DFT results

Crystal  Space group  Method  Calculated band gap [eV]
Hf1 O4 Sn1  P2/c  hybrid DFT (HSE06)  5.27